1. C17H15ClO5 (space group P-1): r2SCAN+rVV10 E_form -0.25 eV atom⁻¹
2. AmZnPO (space group R-3m, No. 166): r2SCAN E_form -1.78 eV atom⁻¹